First-principles data

When CaMgGe [#216] is calculated with PET-OMAD-S (machine-learned potential), the transverse speed of sound in a polycrystal is 2.979 km/s and the elastic Debye temperature is 335.8 K.